With optPBE-vdW, we obtain for CoIr2Ru (P4/mmm) a N(E) within ~0.2 eV of EF of 1.154 states/eV per atom, a mean Fermi velocity ⟨vF⟩ of 4.380 10⁵ m/s, a spin polarization near the Fermi level of -4.97 % and a maximum atom-resolved spin moment of 1.087 μ_B.

With HISS, we obtain for the RhCa8(111) surface (Fm-3m) (t_film = 12.7 Å) (remark: doubtful) a N(E) within ~0.2 eV of EF of 0.752 states/eV per atom.

With DFT (PBEsol), we obtain for the Ca6O5F(010) surface (C2/m) (t_film = 5.1 Å) a N(E) within ~0.2 eV of EF of 0.205 states/eV per atom.

With r2SCAN+SOC, we obtain for the AuLaGe(11-20) surface (P-6m2) (t_film = 6.6 Å) a N(E) within ~0.2 eV of EF of 0.527 states/eV per atom.

With rVV10, we obtain for a nanosheet of SnWS2Se2 (Cm) (2-layer slab) a N(E) within ~0.2 eV of EF of 0.324 states/eV per atom.

Calculations on a (10-10) thin film of AuV6 (slab thickness ca. 10 Å, Miller indices {541} in the underlying cubic lattice, Mn substitution at the outermost V positions) with BEEF-vdW yield a N(E) within ~0.2 eV of EF of 1.158 states/eV per atom.

With r2SCAN meta-GGA, we obtain for the Ga3CuGd(100) surface (I4mm) (t_film = 4.1 Å) (remark: doubtful) a N(E) within ~0.2 eV of EF of 0.345 states/eV per atom.

With DFT-LDA, we obtain for the (010) surface of Zr2PtGe (P21/m) (3.9 Å film) a N(E) within ~0.2 eV of EF of 1.129 states/eV per atom.